DFT results

PBEsol+DMFT gives chromium phosphide (CrP2) (C2/m, #12) a largest lasting moment of a d shell in the paramagnet of 0.110 μB, a largest instantaneous moment of a d shell of 1.835 μB and a mass enhancement of the quasiparticles of 1.159.
HSE06 predicts that S1 Se2 Y2 (Immm, #71) has a formation energy of -2.20 eV per atom.
r2SCAN gives the (001) surface of CaRuO3 (Pnma) (10.6 Å film) a work function of 4.23 eV.
PBEsol predicts that the Mn_Cr defect in intermetallic Ti2CrIr (P4/mmm, #123) (Mn doping level: 12.5%) has a lattice constant a of 4.299 Å, a lattice constant c of 3.007 Å, a mean distance from the doped site to its 8 nearest neighbours of 2.610 Å and a change in volume per atom of -0.162 %.
r2SCAN+D4 gives the V_P[0] defect (next to 1 Al, 2 Ga and 1 In) in indium gallium aluminum phosphide (InGa2Al2P5) (Cm, #8) (supercell size: 30 atoms, reference: pure elements) (remark: doubtful: it includes the strain energy of another functional's geometry) a formation energy of 3.86 eV.
HSE06 predicts that fluorite-type BaF2 has a calculated band gap of 8.74 eV. In experiments on BaF2 (Fm-3m), the band gap is 10.5 eV.
BLYP+U predicts that the Fe_Sn defect in ilmenite-type ZnSnO3 (1 out of 8) has a net spin moment of the cell of 3.999 μB and a largest spin moment on one atom of 3.779 μB.
AM05 gives Cu2CdGeSe4 (Fmm2) a volume of 22.9 Å³ per atom.
r2SCAN gives the intermetallic Ti2Al5(100) surface (C2/m, #12) (t_film = 11.3 Å) a density of states within about 0.2 eV of the Fermi level of 0.666 states/eV per atom.
PET-MAD-S 1.6 (machine-learned potential) gives S1 Sb4 Sc5 (I4/mmm, #139) a lowest optical phonon at the zone centre (negative if imaginary) of 31.51 cm⁻¹.
PBEsol gives a neutral Mo-on-Cu antisite in TiMoCu (P4/nmm) (24-atom cell, from the pure elements) a formation energy of 1.08 eV.
r2SCAN predicts that the V_S[0] defect (site 1 of 2) in a sheet of S1 Sb2 Se1 Te1 (20 atoms per supercell) has an electron affinity of 4.28 eV.
PET-OMAD-S (machine-learned potential) gives the intermetallic CaV2Ga4(101) surface (I4/mmm, #139) (t_film = 8.1 Å) a surface energy of 1.45 J/m².
HSE06 predicts that a (010) slab of magnesium copper indium sulfide (MgCu2In2S5) (Cm, #8) (t_film = 7.9 Å) has an ionization energy of 5.72 eV.
PBEsol gives calcium magnesium carbide (CaMgC3) (Pmn21, #31) a volume of 14.4 Å³ per atom.
r2SCAN gives Cd substituting for W in hP12-WB2 (P63/mmc) (1 in 16) a lattice constant a of 3.015 Å, a lattice constant c of 14.09 Å, a mean distance from the doped site to its 10 nearest neighbours of 2.464 Å and a change in volume per atom of 1.173 %.
optB88-vdW gives the intermetallic HfZrGa2(001) surface (I-4m2, #119) (t_film = 10.1 Å) a density of states within about 0.2 eV of the Fermi level of 0.462 states/eV per atom.
r2SCAN predicts that the O_i[0] defect in Cd3 S2 Se1 (Immm, #71) (30 atoms per supercell) has a calculated widest gap near the Fermi level of 0.971 eV and a calculated gap between filled and empty levels of 0.971 eV.
r2SCAN+D3(BJ)-ATM gives the V_Li[0] defect in lithium gallium iodide (LiGaI4) (I-4, #82) (supercell size: 48 atoms, reference: pure elements) (remark: doubtful: it includes the strain energy of another functional's geometry) a formation energy of 3.75 eV.
WC gives the Lu_Y defect (12-fold site) in yttrium copper silicide (Y3Cu4Si4) (C2/m, #12) (1 out of 9) a density of states within about 0.4 eV of the Fermi level of 0.247 states/eV per atom.
PET-OMAD-S (machine-learned potential) gives intermetallic MgZrPd2 (P4/mmm, #123) a lowest optical phonon at the zone centre (negative if imaginary) of 95.61 cm⁻¹.
r2SCAN gives zirconium nickel phosphide (ZrNi4P2) (P42/mnm, #136) (remark: doubtful: the average over energy may be far from the value at the Fermi level itself, and can even change the other way) a density of states within about 0.4 eV of the Fermi level of 0.680 states/eV per atom.
r2SCAN gives As1 Ga1 In4 P1 Sb3 (Pm, #6) a volume of 30.7 Å³ per atom.
PET-OMat-S (machine-learned potential) gives the C_B defect in scandium rhodium platinum boride (Sc2Rh4Pt2B) (I4/mmm, #139) (1 out of 4) a substitution energy of 1.24 eV.
r2SCAN predicts that BaPdIn (P-62m) has a volume of 27.3 Å³ per atom.
PBEsol predicts that a (010) slab of sodium holmium chloride (Na3HoCl6) (P21/c, #14) (t_film = 3.6 Å) has a largest spin moment on one atom of 3.744 μB.
r2SCAN+SOC predicts that a neutral Si-on-Sn antisite (next to 3 Ge and 1 Si) in SnGeSi4 (P3m1) (36-atom cell) has a density of states within about 0.4 eV of the Fermi level of 0.043 states/eV per atom.
HSE06 gives WC-type MoC a density of states within about 0.4 eV of the Fermi level of 0.158 states/eV per atom, a shear modulus (Hill average) of 276.9 GPa, a Young's modulus (Hill average) of 672.7 GPa, an elastic constant C11 of 695.9 GPa, an elastic constant C12 of 240.7 GPa and an elastic constant C13 of 178.5 GPa.
PET-OMat-S (machine-learned potential) predicts that a two-dimensional (2D) nanosheet of Ge2 S1 Sb4 Te7 (Pm, #6) (1 monolayer) (remark: doubtful: it includes the strain energy of another functional's geometry) has a formation energy of -0.09 eV per atom.
mBEEF predicts that Ag6 Ge1 O8 S1 (I41/amd, #141) (remark: doubtful: it includes the strain energy of another functional's geometry) has a formation energy of -0.93 eV per atom.
MACE-MPA-0 (machine-learned potential) gives Al2 Cu2 S1 Te3 (C2, #5) a shear modulus (Hill average) of 23.44 GPa, a Young's modulus (Hill average) of 61.38 GPa, a Poisson's ratio (Hill average) of 0.309, a longitudinal speed of sound in a polycrystal of 4.200 km/s, a transverse speed of sound in a polycrystal of 2.207 km/s and an elastic Debye temperature of 249.0 K.
PET-OMAD-S (machine-learned potential) gives tantalum aluminum silicide (Ta5AlSi2) (I4/mcm, #140) a shear modulus (Hill average) of 113.1 GPa, a Young's modulus (Hill average) of 283.3 GPa, an elastic constant C11 of 358.6 GPa, an elastic constant C12 of 103.1 GPa, an elastic constant C13 of 119.7 GPa and an elastic constant C33 of 317.5 GPa.